Calculated properties

## lithium scandium niobium nitride LiSc₂NbN₄ (Fmm2, No. 42)
r2SCAN meta-GGA results
lattice constant a: 6.216 Å
b-axis lattice constant: 9.043 Å
cell length c: 6.221 Å

## Sr₆GeN₂ (C2/m, No. 12)
DFT (PBEsol) results
density of states N(E) averaged over approximately EF ± 0.2 eV: 0.566 states/eV per atom

## Ag₆SiSO₈ (I4₁/amd, No. 141), point defect Au_Ag (4-fold site), 1 in every 12 substituted
HSE06 hybrid DFT results
calculated largest gap near EF: 1.013 eV
calculated ε(lowest unoccupied) − ε(highest occupied): 0.687 eV

## Au₂Ag₃In₂ intermetallic (C2/m, No. 12)
r2SCAN meta-GGA results
separation of the closest pair of atoms: 2.854 Å

## Sr₂CaZn₃Sn₄ intermetallic (C222, No. 21)
r2SCAN+rVV10 results
density of states N(E) averaged over approximately EF ± 0.4 eV: 0.242 states/eV per atom

## InAl₃AsSb₃ (Pm, No. 6), point defect Hg_Al (next to 1 As and 3 Sb), 1 in every 12 substituted
HSE06 hybrid DFT results
calculated largest gap near EF: 0.658 eV
calculated ε(lowest unoccupied) − ε(highest occupied): 0.000 eV

## PtNiZn₃ intermetallic (C2/c, No. 15), (001) surface, 4.3 Å slab
r2SCAN meta-GGA results
avg. NN distance rNN: 2.517 Å
distance between the top and bottom atomic planes of the slab: 2.600 Å
separation of the closest pair of atoms: 2.480 Å

## chromium titanium tungsten carbide Cr₂Ti₂WC₅ (R-3m, No. 166), point defect Bi_W, 1 in every 4 substituted
DFT (PBEsol) results
energy of substitution: 8.02 eV

## cobalt platinum selenide CoPt₃Se₈ (R-3m, No. 166), point defect Pd_Pt, doped with 16.7% palladium
rVV10 results
density of states N(E) averaged over approximately EF ± 0.4 eV: 0.445 states/eV per atom

## HgSn₃SbAs (P2₁/m, No. 11), (010) surface, 8.2 Å slab
HISS results
remark: doubtful: it includes the strain energy of another functional's geometry
γ_surf: 0.32 J m⁻²

## V₄Pt₅Au intermetallic (P4/mmm, No. 123)
HSE06 hybrid DFT results
remark: doubtful: it includes the strain energy of another functional's geometry
ΔEf: -0.56 eV atom⁻¹

## In₄BiSb₃O₈ (R-3m, No. 166)
HSEsol results
calculated bandgap: 0.00 eV